According to r²SCAN with HSE06's shift, amorphous Ge32Si26Ti22Ta20 oxide (remark: a learned potential made the glass) has a calculated E_g (Tauc) of 4.649 eV and a RI at 633 nm of 1.827.
According to r²SCAN with HSE06's shift, amorphous Ge₂₇Sb₂₅S₂₄Se₂₄ (remark: a learned potential made the glass; this method failed a lab check: Tauc gap, between like materials) has a calculated E_g (Tauc) of 0.935 eV.